Calculated properties

SiO2 on (1-100)-oriented SiC (4H polytype), Si atom (bonded to 4 O at 1.60 to 1.64 Å; 4.8 Å from the defect's centre; 4.0 Å into the amorphous SiO2 from the other interface) at interstitial C (charge 0; 5.7 Å into the amorphous SiO2 from the interface) in a stack by HSE (remark: one small model of the interface) -> ground-state IAO charge of Si 1.85 e